compound	system	method	remark	log10 of the equilibrium fractional coverage by the intact molecule, ignoring reactions (250 °C)
amorphous SiO2 with 4.1 OH per nm²	methoxo(methyl)bis(methylcyclopentadienyl)hafnium adsorbed on a full inhibitor layer of trimethoxy(propyl)silane (bound by Si(nPr)(OMe)3 + H* → SiC5H13O2* + CH4O; 2.8 per nm²), 1.45 nm² cell, gas at 10 Pa	transition-state theory on HSE06-D3(BJ)//r2SCAN+rVV10	not checked against measurements; one patch of a glass that a learned potential made; the slab has a lower form; with estimated vibrations	-8.6
a-Si3N4 surface bearing 4.3 NH2 groups and 4.3 NH groups per nm²	3-hexyne adsorbed, A = 1.16 nm², P = 10 Pa	transition-state theory on ωB97M-V//r2SCAN+rVV10	not checked against measurements; one patch of a glass that a learned potential made; the slab has a lower form	-5.6
bare Ru(0001)	bis(ethylcyclopentadienyl)ruthenium adsorbed on a full inhibitor layer of butanal (bound by butanal → C4H7O* + ½ H2; 3.8 per nm²), less one molecule per cell,, 1.57 nm² cell, gas at 10 Pa	transition-state theory on rev-vdW-DF2//r2SCAN+rVV10	not checked against measurements; the inhibitors move aside, over an unknown barrier; with estimated vibrations	-7.3
bare TiN(100) slab	trimethylindium adsorbed, A = 1.16 nm², P = 10 Pa	transition-state theory on r2SCAN+rVV10	not checked against measurements	-0.6
clean (110) surface of tungsten	(cyclopentadienyl)tris(dimethylamido)hafnium adsorbed on a full inhibitor layer of pyrrole (bound by pyrrole → C4H4N* + ½ H2; 4.7 per nm²), A = 1.48 nm², P = 10 Pa	transition-state theory on rev-vdW-DF2//r2SCAN+rVV10	not checked against measurements; with estimated vibrations	-7.2
amorphous HfO2 with 6.7 OH/nm²	tetrakis(ethylmethylamido)hafnium adsorbed on a full inhibitor layer of acetic acid (bound by AcOH + OH* → C2H3O2* + H2O; 6.7 per nm²), less one molecule per cell,, A = 1.19 nm², P = 10 Pa	transition-state theory on HSE06-D3(BJ)//r2SCAN+rVV10	not checked against measurements; crowded by its periodic images; one patch of a glass that a learned potential made; with estimated vibrations	-11.8